Compound & Case & Functional & Remark & Log10 of the backward rate constant in s⁻¹ (300 °C, per site at unit coverages) \\
\hline
SiH3SiHSiH3(ads) → SiH3SiH(ads) + SiH3(ads) on HfSi(210) (Si termination, cell axes b < c < a) & - & harmonic transition-state theory on optB88-vdW//rev-vdW-DF2 & the same calculation in rev-vdW-DF2 missed its lab check on barriers; an adsorbate has partly split & 7.9 \\
the reaction HCOOH* → HCO* + OH* on Ru(0001) precovered with 1.3 (Cp) per nm² & 1.59 nm² cell & harmonic transition-state theory on optB88-vdW//rev-vdW-DF2 & the same calculation in rev-vdW-DF2 missed its lab check on clean surfaces' barriers; an adsorbed state may be short-lived & 5.5 \\